DFT results

compound & system & theory & remark & energy of the final configuration relative to an isolated uncharged passivated centre and one H2O molecule in vacuum [eV] \\
\hline
trivalent Si center back-bonded to two Si atoms and one O atom near the Si(001)/HfO2 interface & 0.6 Å into the Si from interface 2, the lower (001) face of Si against HfO2, total charge 0, reaction: among the atoms of Si-F + H2O, a step that breaks Si-F, Hf-O, O-Hf, Hf-O and O-H and forms Si-O, O-Hf, O-H, Hf-F and Hf-O & HISS & one path at one site in one model; an end point may not be fully relaxed; the path dips below its end; the products have a lower arrangement; not checked against measurements & 0.43 \\
trivalent Si center back-bonded to two Si atoms and one O atom near the Si(001)/Al2O3 interface & 0.6 Å into the Si from interface 2, the lower (001) face of Si against Al2O3, total charge 0, reaction: Si-F + H2O → Si-OH + HF & r2SCAN meta-GGA & one path at one site in one model; an end point may not be fully relaxed; the path dips below its end; not checked against measurements & 0.41 \\